Task: estimate the hybrid DFT (HSE06) result for LaLuAg2O2 (space group Imma) (remark: doubtful: the cell and its end members may not have kept one structure).
Answer: mixing energy relative to LaAgO and LuAgO in the P4/nmm structure 9.899 meV per atom